[r²SCAN] LiBC (lithium borocarbide) [P6_3/mmc] (remark: doubtful): hole mass (harmonic mean over directions) = 0.563 m_e
[r²SCAN] TiNbC [P-3m1], 2 + 2 superlattice: density of states within about 0.4 eV of the Fermi level = 0.734 states/eV per atom
[HSE] MgCuAgSnTe4 [P222], 1 + 1 superlattice: calculated band gap = 0.00 eV
[evGW@r2SCAN] ScN (scandium mononitride) [P4_2/mnm]: median energy of the optical transitions = 7.564 eV